Compound & Symmetry & Method & Remark & Result \\
\hline
Ag1 Al1 Au2 & I4/mmm & r2SCAN & - & worst-axis resistivity scaling figure of merit ρ$_0$ × λ 8.97 ×10⁻¹⁶ Ω m² \\
BaSr2ZrO5 & Immm & r²SCAN shifted to the HSE06 gap & - & long-wavelength refractive index 1.92; ε$_{inf}$ 3.67; refractive index at a wavelength of 589 nm 1.95; long-wavelength refractive-index anisotropy 0.022; double refraction for 589 nm light 0.023; reciprocal dispersive power 36 \\
Au1 Ca2 La1 & Cmcm & r2SCAN & - & magnetic moment per atom 0.05 μB/atom \\
Al2 Cu1 Ir2 Mg1 Ti2 & P$\bar{4}$m2 & r2SCAN & - & real part of the dielectric function at 633 nm 18; optical dielectric constant (imaginary part, 633 nm) 26 \\
In11 La5 Pd6 & Cmmm & r2SCAN & - & La 5d orbital occupancy per atom 2.1; band center ε_5d − E$_F$ of occupied La states -2.43 eV; La 4f orbital occupancy per atom 0.2; band center ε_4f − E$_F$ of occupied La states -1.78 eV; Pd 4d orbital occupancy per atom 9.3; band center ε_4d − E$_F$ of occupied Pd states -3.36 eV \\
V3MoRu & C2/m & r2SCAN & metallic, and in good metals electrons carry most of the heat & ratio of bulk to shear moduli (K/G) 2.23; compressional wave velocity 6.79 km s⁻¹; speed of sound (transverse waves) 3.60 km s⁻¹; average sound velocity 4.02 km s⁻¹; T$_D$ 501 K; minimum lattice thermal conductivity κ$_{min}$ 1.4 W/(m K) \\
BaSiH6 & R-3m & r2SCAN & - & in-plane electron effective mass m*$_{ab}$ 0.29 m_0; electron effective mass along the c axis 0.78 m_0 \\
NiPtAl & I4mm & r2SCAN & - & Ni 3d orbital occupancy per atom 9.0; band center ε_3d − E$_F$ of occupied Ni states -1.70 eV; Pt 5d orbital occupancy per atom 9.1; band center ε_5d − E$_F$ of occupied Pt states -3.99 eV; Al 3p orbital occupancy per atom 2.3; band center ε_3p − E$_F$ of occupied Al states -4.84 eV \\
Sr2AuO3 & Immm & r2SCAN & - & Sr 4d partial density of states at the Fermi level per eV per Sr atom 0.006; Au 5d partial density of states at the Fermi level per eV per Au atom 0.18; O 2p partial density of states at the Fermi level per eV per O atom 0.067 \\
Pt2AsO6 & P42/mnm & r2SCAN & - & DOS at E$_F$ with SOC 0.17 per eV per atom \\
Br8 Pb2 Tc1 & C2/m & r²SCAN+rVV10 & - & main component V$_{zz}$ of the EFG tensor at Pb -6.55 ×10²¹ V/m²; η of the EFG at Pb 0.66; main component V$_{zz}$ of the EFG tensor at Tc 1.39 ×10²¹ V/m²; η of the EFG at Tc 0.10; magnitude of C$_Q$(Tc) 4.32 MHz; highest Tc NQR frequency 0.719 MHz \\
Ca3 Ga4 In2 & C2/m & r2SCAN & - & ω$_p$ 3.25 eV; rms electron group velocity at E$_F$ 5.06 ×10⁵ m/s; resistivity–mean free path product (ρλ) 25.2 ×10⁻¹⁶ Ω m²; lowest free-carrier plasma energy 2.43 eV; largest principal plasma frequency 3.70 eV; best-axis ρλ 20.0 ×10⁻¹⁶ Ω m² \\